DFT results

the reaction (CH3)3CNH2* → CH3C(CH2)(CH3)NH2* + H* on Ru(0001) precovered with 9.8 O per nm², 1.02 nm² cell
functional: optB88-vdW//rev-vdW-DF2
remark: the same calculation in rev-vdW-DF2 missed its lab check on clean surfaces' barriers
intrinsic activation energy of the surface step, from the adsorbed reactant: 0.95 eV
E_TS(covered) − E_TS(clean), both relative to the gas phase: -0.05 eV

the reaction MoCp2Cl2* → Mo(cyclo[CCHCHCHCH])CpCl2* + H* on Mo(110) precovered with 11.4 O per nm², 1.75 nm² cell
functional: RPBE//rev-vdW-DF2
remark: the layer has a lower arrangement that the search missed; the layer rearranges into a higher form than its reference, and a lower one may exist
intrinsic activation energy of the surface step, from the adsorbed reactant: 1.88 eV

Rh(CH₂CHCH₂)₃(ads) → Rh(CH₂CHCH₂)₂(CH₂CHCH)(ads) + H(ads) on Rh(211) at an O precoverage of 7.9 nm⁻², simulation cell of 1.78 nm² in the surface plane
functional: r2SCAN+rVV10//rev-vdW-DF2
remark: the same calculation in rev-vdW-DF2 missed its lab check on clean surfaces' barriers; the slab's lower magnetic state isn't used
intrinsic activation energy of the surface step, from the adsorbed reactant: 0.34 eV
saddle-point energy with respect to the gaseous reactant: -2.18 eV

the reaction Hf(N(CH3)2)2(Cp)* → Hf(N(CH3)2)(Cp)* + N(CH3)2* on Hf/N-terminated HfN(100)
functional: RPBE//rev-vdW-DF2
intrinsic activation energy of the surface step, from the adsorbed reactant: 0.66 eV

reaction (Cp)* → cyclo[CCHCHCHCH]* + H* on Ir(211) precovered with 5.5 O per nm², simulation cell of 1.09 nm² in the surface plane
functional: r2SCAN+rVV10//rev-vdW-DF2
remark: the same calculation in rev-vdW-DF2 missed its lab check on clean surfaces' barriers
intrinsic activation energy of the surface step, from the adsorbed reactant: 1.15 eV
activation barrier for the back reaction starting from separately adsorbed products: 1.06 eV
E_TS(covered) − E_TS(clean), both relative to the gas phase: 1.28 eV

the reaction CHC(C)O* → CCO* + CH* on Al/Ru-terminated RuAl(110)
functional: rev-vdW-DF2
remark: this method missed its lab check
intrinsic activation energy of the surface step, from the adsorbed reactant: 0.13 eV

SiClF₂* → SiF₂* + Cl* on the Mo/Si-terminated (110) surface of tetragonal MoSi₂
functional: r2SCAN+rVV10//rev-vdW-DF2
remark: the same calculation in rev-vdW-DF2 missed its lab check
intrinsic activation energy of the surface step, from the adsorbed reactant: 0.09 eV

the reaction AlF* → Al* + F* on Al-terminated NiAl(100)
functional: optB88-vdW//rev-vdW-DF2
remark: the same calculation in rev-vdW-DF2 missed its lab check
intrinsic activation energy of the surface step, from the adsorbed reactant: 0.56 eV
saddle-point energy with respect to the gaseous reactant: -1.87 eV